| crystal | space group | system | functional | result |
|---|---|---|---|---|
| Mg3SiB2O12C2 | R-3 | - | HSE06 hybrid DFT | computed minimum direct band gap 7.18 eV |
| V3ON | R-3 | (01-12) surface | r2SCAN meta-GGA | surface energy 2.01 J m-2 |
| TaFePb2O6 | I4mm | - | r2SCAN+U | computed VBM–CBM gap 2.31 eV |
| Y4Si3 | I-43d | (310) surface | r2SCAN meta-GGA | surface energy 1.37 J m-2 |
| Cs2AuH2I | P4/mmm | (110) surface | r2SCAN+rVV10 | ionization potential (IP) 5.02 eV |
| BeZr2B3 | P6/mmm | (10-11) facet | r2SCAN meta-GGA | work function φ 3.72 eV |
| Cr2BiGdO6 | Pmc2_1 | (211) facet | r2SCAN meta-GGA | surface energy 1.49 J m-2 |
| BeCP2 | I-42d | temperature: 300 | Boltzmann equation in the hybrid HSE06 | directionally averaged HSE06 κL at 300 K 180.2 W/(m K); lattice thermal conductivity along the least conductive direction at 300 K (BTE, HSE06) 176.76 W/(m K); anisotropy factor κ_lat(max)/κ_lat(min) at T = 300 K from the BTE with the HSE06 hybrid functional 1.06; mean relative phonon linewidth at 300 K (BTE, HSE06) 0.20 %; proportion of lattice thermal conductivity due to interband phonon tunnelling at 300 K (Boltzmann transport, HSE06) 0.00 % |
| AlMgAsSe | Pmn2_1 | - | HSE06 hybrid DFT | total magnetic moment per atom 0.00 μ_B/atom |
| ZnGaAlSiN4 | I-4 | (110) surface | r2SCAN meta-GGA | surface energy 3.30 J m-2 |
| ZnSiAs2 | Pmc2_1 | carriers: holes | HSE06 hybrid DFT | HSE06 hole effective mass along the lightest direction 0.14 m₀; HSE06-calculated hole mass mh along the highest-mass direction 0.93 m₀; assured hole density-of-states effective mass (HSE06) 0.43 m₀; hole Fermi surface complexity factor (HSE06) 1.6; assured hole Fermi surface complexity factor (HSE06) 1.6; smallest HSE06 direct gap between the top two valence bands near the band edge 0.35 eV |
| Zn3BaS4 | I-42m | - | r2SCAN meta-GGA | density 4.29 g/cm3; formation energy with respect to competing phases 168 meV per atom; cohesive energy (E_coh) 3.46 eV/atom |
| MgCuAgGeTe4 | I-4 | (102) facet | r2SCAN+rVV10 | surface energy 0.50 J m-2 |
| HgBS | P-3m1 | - | r2SCAN+rVV10 | cell volume per atom 17.6 Å^3/atom |
| MoCu2O4 | R-3 | - | r2SCAN+U | density 4.66 g/cm3; formation energy with respect to competing phases 37 meV per atom |
| CdZnO2 | P3m1 | - | r2SCAN meta-GGA | density 6.78 g/cm3; formation energy with respect to competing phases 110 meV per atom; cohesive energy (E_coh) 3.39 eV/atom |